La6NO5 in C2/m, (010) surface, 16.3 Å film by hybrid DFT (HSE06) (remark: doubtful: it includes the strain energy of another functional's geometry) -> specific surface energy 1.2 J/m^2
Au2 Pt1 Y1(100) surface in I4/mmm, 4.1 Å slab by DFT (PBEsol) -> workfunction 4.0 eV
Au1 In2 Ni2 in P4/mbm by DFT (PBEsol) (remark: without LO-TO splitting) -> maximum zone-center phonon frequency (no LO-TO splitting) 253 cm⁻¹
C2 N3 Nb4 W1 in P3m1, Si incorporated on the C sublattice (site 2 of 2), dopant: Si, 25% by DFT (PBEsol) -> electronic density of states near the Fermi level (within about 0.4 eV) 0.343 states/eV per atom
Ge1 La2 Pd2 in P4/mbm by MACE-MPA-0 (machine-learned potential) -> second-order elastic constant C44 31.76 GPa, Hill-averaged Poisson ratio 0.339, longitudinal wave speed c_L in a polycrystal 3.647 km/s, polycrystalline transverse sound velocity 1.799 km/s, θ_D from elastic constants 208.1 K
Al4 Ba3(100) surface in Immm, 11.4 Å slab by HISS -> workfunction 2.7 eV
Mn3 Nb2 Ta1 in P4/mmm, neutral H interstitial defect, 24-site supercell by HSE12s -> electronic density of states near the Fermi level (within about 0.4 eV) 0.258 states/eV per atom
C2 Cs1 N5(001) surface in C2/c, 12.0 Å slab by DFT (PBEsol) -> computed smallest direct gap 4.250 eV
Ca2Mg3La in P4/mmm by DFT (r2SCAN) -> electronic density of states near the Fermi level (within about 0.4 eV) 0.887 states/eV per atom
Al2 In1 Pd8(100) surface in C2/m, 19.3 Å slab by hybrid DFT (HSE06) -> workfunction 4.4 eV
Ba1 O7 P2 Zn1 in P-1, Lu incorporated on the Ba sublattice, sublattice concentration 1/4 by r2SCAN+D4 -> total magnetization of the cell 1 μ_B, largest local magnetic moment (spin contribution) 0.103 μ_B
Pd8 Rh1(110) surface in I4/mmm, 17.4 Å slab by DFT (PBEsol) -> specific surface energy 1.9 J/m^2
Ti2AgAl3 in C2/m, Au substituting for Ag, 1 in 6 by hybrid DFT (HSE06) -> electronic density of states near the Fermi level (within about 0.4 eV) 0.323 states/eV per atom
Al5 Cu3 in C2/m by DFT (PBEsol) -> E_f -0.1 eV/atom
BiSbS3 in C2/m, sheet, 1 layer by HSE06+D3 -> energy of cleavage 0.2 J/m^2
marcasite-type CoSe2(010) surface, 14.3 Å slab by DFT (LDA) -> workfunction 5.3 eV
Pb1 Yb1 Zn1 in P6_3mc by DFT (r2SCAN) (remark: doubtful) -> electronic density of states near the Fermi level (within about 0.2 eV) 0.961 states/eV per atom
Ba2 S4 V1(001) surface in I4/mmm, 15.6 Å slab by hybrid DFT (HSE06) -> computed energy band gap 0.0 eV
Al2 Ir1 Sc1 in Cmcm by TM -> electronic density of states near the Fermi level (within about 0.2 eV) 0.561 states/eV per atom
ordered PtS0.25Se1.75 in P3m1, neutral H interstitial defect, 36-site supercell by vdW-DF-C09 -> electronic density of states near the Fermi level (within about 0.4 eV) 0.221 states/eV per atom
Cu7 Rh1 in Fm-3m, neutral H interstitial defect, 32-site supercell by hybrid DFT (HSE06) -> electronic density of states near the Fermi level (within about 0.4 eV) 0.267 states/eV per atom
Cs2BaI4 in C2/m, (010) surface, 10.1 Å film by DFT (r2SCAN) -> computed smallest direct gap 4.098 eV
Ni1 O4 Ta1(110) surface in I4_1md, 11.6 Å slab by hybrid DFT (HSE06) -> nearest-neighbor distance averaged over all atoms 1.884 Å, film thickness t from the outermost nuclear positions 11.36 Å, shortest interatomic distance d_min 1.851 Å
Al1 Co1 Nb1 Ni1(110) surface in F-43m, 10.4 Å slab by DFT (r2SCAN) (remark: doubtful) -> nearest-neighbor distance averaged over all atoms 2.513 Å, film thickness t from the outermost nuclear positions 8.474 Å, shortest interatomic distance d_min 2.433 Å